| formula | space group | theory | remark | energy of mixing ΔE<sub>mix</sub> (reference states: HfNiSi and HfNiGe, both in space group F-43m) [meV/atom] |
|---|---|---|---|---|
| Hf4Ni4Si3Ge | P-43m | DFT-r2SCAN | doubtful: it includes the strain energy of another functional's geometry | -0.103 |